{"compound": "oxidation of the Si–H bond in SiH(OH)2-H by H2O2 in aqueous solution", "system": "concerted oxidation with 3 additional explicit waters, etchant concentration 1 mol L⁻¹", "method": "r2SCAN-D4/SMD//B3LYP-D4", "remark": "this method missed its lab check", "ΔGRC relative to isolated reactants (T = 25 °C) [kJ mol⁻¹]": 14.4, "free-energy barrier from the separated reactants for formation of the Si–O and H–O bonds with cleavage of the Si–H and O–O bonds at 25 °C [kJ mol⁻¹]": 83.7, "free energy of the product complex with respect to the isolated reactants at 25 °C [kJ mol⁻¹]": -442.1}
{"compound": "amorphous gallium zinc oxide with an atomic Ga:Zn ratio of 1:1", "system": "O atom (bonded to 1 Ga and 2 Zn; 3.21 Å from the defect) at interstitial H (charge -1; as a hydroxyl; nearest metals Zn at 2.6 Å, Ga at 2.6 Å, Zn at 2.7 Å, Zn at 2.8 Å and Ga at 2.9 Å)", "method": "r2SCAN", "remark": "such values missed their lab check; a learned potential made the glass; metals trap two of the electrons; the sign means little, as η is near 1", "NQCC C_Q for ¹⁷O [MHz]": -3.75, "EFG tensor asymmetry": 0.96}
{"compound": "stibnite Sb2S3", "space_group": "Pnma", "system": "Ge_Sb, substitutional on Wyckoff letter c (multiplicity 4), sulfur coordination number 5, mean neighbour distance 2.70 Å", "method": "r2SCAN+rVV10 with HSE06 band edges", "remark": "this method missed its lab check on levels", "zero-phonon transition energy for electron capture by the q = 0 defect [eV]": 1.36, "Franck–Condon shift for electron capture at charge 0 [eV]": 0.61, "average phonon energy ⟨ħω⟩ for electron trapping at a defect of charge 0 [meV]": 25, "Huang–Rhys factor (lower bound) for electron capture in the 0 charge state": 24.9, "classical barrier for nonradiative electron capture in the 0 charge state [eV]": 0.23, "free-to-bound emission linewidth at 300 K (electron capture in charge state 0) [eV]": 0.43}
{"compound": "CH2 adsorbed on Si-terminated CoSi2(111) precovered with 5.4 N per nm²", "system": "1.12 nm² cell", "method": "rev-vdW-DF2", "remark": "the surface itself rearranges; the layer rearranges into a lower form than its reference; may include a further rebuilding of the surface; the layer is metastable", "d(C_ads–Si_surf), shortest [angstrom]": 1.82, "d(C_ads–Co_surf), shortest [angstrom]": 2.12, "d_max(C-H) within the adsorbate [angstrom]": 1.10}
{"compound": "SiClN(CH3)2* dissociation into N(CH3)2* and SiCl* on the Si/Ti-terminated Ti5Si3(0001) surface", "method": "optB88-vdW//rev-vdW-DF2", "remark": "the same calculation in rev-vdW-DF2 missed its lab check; the program warned about an electronic state", "forward barrier Ea,fwd, referenced to the adsorbed reactant [eV]": 1.23}
{"compound": "ruthenium at the coincidence-lattice interface between the (111) face of Cu and the (110) face of W", "system": "solute coverage 1 atom per 1.11 nm², 10:8 coincidence cell, 5.3° rotation, W strained -0.3% and -2.3%", "method": "r2SCAN", "remark": "not checked against measurements; an idealized interface, with no sites tried inside the W; the conductor would break within itself first", "fracture-surface segregation energy of a solute in Cu, from a bulk substitutional site to the Cu fracture surface, negative if bound [eV]": 0.13}
{"compound": "cubic BeSe (110) surface", "space_group": "F-43m", "system": "18.3 Å slab model cleaved across an interlayer gap of 1.83 Å, relaxed with (1×1) periodicity, each face ending in Be and Se, Se atom nearest the vacuum", "method": "r2SCAN", "vertical shift from the bulk lattice site (positive towards the vacuum) [angstrom]": 0.12, "in-plane shift Δr∥ from the bulk lattice site [angstrom]": 0.06, "q_Bader [e]": -1.58, "d_min(Se-Be) [angstrom]": 2.155}
{"compound": "cubic C", "space_group": "Fd-3m", "system": "Y_C, charge 0, spin 1/2, about Cs symmetry, nucleus: C with 4 C at 1.50 to 1.59 Å and 1 Y at 2.39 Å, 1.5 Å from the atom with the most spin, mean of 2 alike", "method": "DD-PBE0 on HSE06 geometries", "isotropic HFCC for ¹³C [MHz]": -11.8, "dipolar ¹³C hyperfine coupling constant T (A∥ = a_iso + 2T) [MHz]": 1.14, "Voronoi spin population of the atom [electrons]": 0.000}
{"compound": "Al(CH3)3···PH3 precursor complex on the gas-phase protolysis pathway to Al(CH3)2(PH2) + CH4", "system": "S = 0", "method": "PW6B95-D3(BJ)//ωB97X-D3(BJ)", "remark": "not checked against measurements", "enthalpy minus the summed enthalpies of the isolated reactants, all at 298 K [kJ mol⁻¹]": -42.2}
{"compound": "substrate-free ZrO2 film with a thickness of 8 cation layers, cut parallel to the (101) plane of the polar Pca21 crystal", "system": "polar axis along c, 2 H2O adsorbed on each surface and 1 H⁺ transferred from the positive to the negative surface per 37 Å² cell", "method": "r2SCAN+rVV10", "remark": "not checked against measurements; the bare film is only metastable", "total adsorption energy E_ads of H2O per cell, referenced to the clean film (negative = exothermic) [eV]": -8.361}
{"compound": "hydroxylated m-HfO2(-111) (2.3 terminal OH, 2.3 bridging OH and 2.3 H2O per nm²)", "system": "reaction O-H* + SiH2(NEt2)2 → O-SiH2(NEt2)* + HNEt2 (first ligand exchange), 1.31 nm² surface cell", "method": "RPBE//r2SCAN+rVV10", "remark": "not checked against measurements", "E_ads of the unreacted molecule (negative = bound) [eV]": 0.57, "reaction energy for the lowest-energy site found, between separated reactants and separated products [eV]": 0.10}
{"compound": "amorphous In-Ga-Zn oxide (In:Ga:Zn = 1:2:1)", "system": "H atom (of a hydroxyl; nearest O at 0.967 and 2.51 Å; its O has Ga at 1.90 Å (which has 4 O), Ga at 1.95 Å (5 O)) at interstitial H (charge +1; as a hydroxyl; nearest metals Ga at 2.4 Å, Ga at 2.5 Å, Zn at 2.9 Å, In at 3.1 Å and Ga at 3.2 Å)", "method": "LAK on r2SCAN geometries", "remark": "such values missed their lab check, which had only other elements; a learned potential made the glass", "C_Q(²H) [MHz]": 0.295, "EFG tensor asymmetry": 0.08}